DFT results

CsRbH2 (R3m) by r2SCAN -> hole eff. mass (directional harmonic avg.) 0.887 m_e
Rb2SCl6 (Fm-3m), on the lattice of Rb2SeCl6 by LDA -> computed E_g (direct) 2.221 eV
SnHgCs2S4 (C2, no. 5) by r2SCAN -> computed E_g (direct) 2.280 eV
Sc2CuLiS4 (I-42m, no. 121) by mBJ -> computed E_g (direct) 1.917 eV